Simulation summary

Within r2SCAN+rVV10, the reaction O-H* + SiMe2(C2H4CF3)(NMe2) → O-SiMe2(C2H4CF3)* + HNMe2 (SiMe2(C2H4CF3)(NMe2) = (dimethylamino)dimethyl(3,3,3-trifluoropropyl)silane) on OH-terminated amorphous HfO₂ (6.7 OH nm⁻²) (supercell area of 1.19 nm²) (remark: one patch of a glass that a learned potential made) is found to have a Bader charge of the reacting O atom at the transition state of -1.38 e, a Bader charge of the reacting H atom at the transition state of 0.48 e, a Bader charge of the reacting Si atom at the transition state of 2.97 e and a Bader charge of the reacting N atom at the transition state of -1.32 e. Within r2SCAN+rVV10, the reaction B2H6 → B2H5* + H* (with further changes of bonds) on dimerized Ge(100)-(2×1) surface saturated with one H atom per dimer atom (supercell area of 1.28 nm²) (remark: this method missed its lab check on barriers; a lower path may exist) is found to have an activation barrier (from the adsorbed state) of 2.96 eV and a transition-state energy (relative to the separated reactants) of 2.76 eV. The reaction MoCl5 → MoCl4* + Cl* at a full inhibitor layer of aniline (bound by aniline → C6H6N* + ½ H2; 3.5 per nm²), less one molecule per cell, on W(110)-(2×1)-O (0.5 ML, threefold hollow sites) (supercell area of 1.70 nm²) was studied in r2SCAN+rVV10 (remark: not checked against measurements; a structure isn't fully relaxed), where its reaction energy (from the separated reactants to the adsorbed products) equals -2.58 eV. Within r2SCAN+rVV10, the reaction [C4H9S]* + InCp → C5H5* + [C4H9S]In (InCp = (cyclopentadienyl)indium) at a full inhibitor layer of butanethiol (bound by BuSH → C4H9S* + ½ H2; 5.9 per nm²), less one molecule per cell, on clean molybdenum (110) surface (supercell area of 1.54 nm²) (remark: not checked against measurements; from a constrained structure, not a true saddle) is found to have a transition-state energy (relative to the separated reactants) of 0.10 eV and an activation barrier (from the adsorbed state) of 0.42 eV. Bis(ethylcyclopentadienyl)ruthenium adsorbed on a full inhibitor layer of phenol (bound by phenol + OH* → C6H5O* + H2O; 4.1 per nm²) on OH-terminated amorphous SiO₂ (4.1 OH nm⁻²) (supercell area of 1.45 nm²) was studied in HSE06-D3(BJ)//r2SCAN+rVV10 (remark: not checked against measurements; one patch of a glass that a learned potential made; the slab has a lower form), where its molecular adsorption energy (negative if bound) equals -0.94 eV. The reaction O-H* + MoO2Cl2 → O-MoO2Cl* + HCl at a full inhibitor layer of acetylacetone (enol) (bound by Hacac + OH* → C5H7O2* + H2O; 2.8 per nm²), less one molecule per cell, on wurtzite CoO(0001) with 5.7 bridging OH per nm² (a model of cobalt's native oxide) (1.40 nm² cell) was studied in HSE06-D3(BJ)//r2SCAN+rVV10 (remark: not checked against measurements; other bonds change too), where its reaction energy (from the separated reactants to the adsorbed products) equals -3.29 eV and its reaction energy (from the separated reactants to the separated products) equals -2.77 eV. The reaction O-[C3H9Si]* + WF6 → O-WF5* + [C3H9Si]F at a full inhibitor layer of (dimethylamino)trimethylsilane (bound by SiMe3(NMe2) + H* → SiC3H9* + C2H7N; 2.7 per nm²) on OH-terminated amorphous Al₂O₃ (7.2 OH nm⁻²) (1.11 nm² periodic slab, gas held at 10 Pa) was studied in transition-state theory on rev-vdW-DF2//r2SCAN+rVV10 (remark: not checked against measurements; one patch of a glass that a learned potential made; the slab has a lower form; with estimated vibrations), where its log10 of the net rate per site in s⁻¹, ignoring competing reactions (250 °C) equals -10.2, its log10 of the net rate per site in s⁻¹, ignoring competing reactions (400 °C) equals -8.2 and its log10 of the net rate per site in s⁻¹, ignoring competing reactions (550 °C) equals -6.9. Tricarbonyl(trimethylenemethane)ruthenium adsorbed on a full inhibitor layer of 1,3-diisopropylimidazol-2-ylidene (bound by IiPr → C9H15N2* + ½ H2; 1.7 per nm²) on pristine (100) surface of TiN (supercell area of 1.78 nm²) was studied in r2SCAN+rVV10 (remark: not checked against measurements; its electronic state is in doubt), where its molecular adsorption energy (negative if bound) equals -0.86 eV. Within rev-vdW-DF2//r2SCAN+rVV10, H2 adsorbed on Cu₂O(100) with 5.6 bridging OH per nm² (a model of copper's native oxide), carrying the product of O-H* + MoOF₄ → O-MoOF₃* + HF (supercell area of 1.43 nm²) (remark: not checked against measurements; the precursor's own reaction is doubtful) is found to have a molecular adsorption energy (negative if bound) of -0.07 eV. The reaction Si-H* + HfCp(NMe2)3 → Si-Hf(C5H5)(NMe2)2* + HNMe2 (HfCp(NMe2)3 = (cyclopentadienyl)tris(dimethylamido)hafnium) on silicon (100)-(2×1) surface in which every dimer carries one NH₂ group and one hydrogen atom (NH₂ always on the same side of the row) (supercell area of 1.18 nm²) was studied in HSE06-D3(BJ)//r2SCAN+rVV10 (remark: r2SCAN+rVV10 missed its lab check on barriers; a lower path may exist), where its activation barrier (from the adsorbed state) equals 0.79 eV and its transition-state energy (relative to the separated reactants) equals -0.03 eV. TiCl4 adsorbed on a full inhibitor layer of (dimethylamino)trimethylsilane (bound by SiMe3(NMe2) + H* → SiC3H9* + C2H7N; 3.4 per nm²) on amorphous TiO2 with 4.1 OH per nm² (1.46 nm² cell) was studied in transition-state theory on r2SCAN+rVV10 (remark: not checked against measurements; one patch of a glass that a learned potential made; with estimated vibrations), where its Arrhenius activation energy of molecular desorption (250 °C) equals 1.09 eV, its log10 of the prefactor of molecular desorption in s⁻¹ (250 °C) equals 18.3, its log10 of the rate constant of molecular desorption in s⁻¹ (150 °C) equals 5.3, its log10 of the rate constant of molecular desorption in s⁻¹ (250 °C) equals 7.8 and its log10 of the rate constant of molecular desorption in s⁻¹ (350 °C) equals 9.5. The reaction [C4H10O3Si]* + Ru(tmm)(CO)3 → [C4H10O3Si]Ru(tmm)(CO)2* + CO (Ru(tmm)(CO)3 = tricarbonyl(trimethylenemethane)ruthenium) at a full inhibitor layer of butyltrihydroxysilane (bound by Si(nBu)(OH)3 → SiC4H11O3* + ½ H2; 5.4 per nm²), less one molecule per cell, on bare Cu(111) (1.48 nm² cell, gas at 10 Pa) was studied in transition-state theory on r2SCAN+rVV10 (remark: not checked against measurements; a lower path may exist; from a constrained structure, not a true saddle; the final products' energy is unknown; the reference layer relaxed to a lower form; with estimated vibrations), where its log10 of the net rate per site in s⁻¹, ignoring competing reactions (150 °C) equals -46.3, its log10 of the net rate per site in s⁻¹, ignoring competing reactions (250 °C) equals -37.6 and its log10 of the net rate per site in s⁻¹, ignoring competing reactions (350 °C) equals -31.8.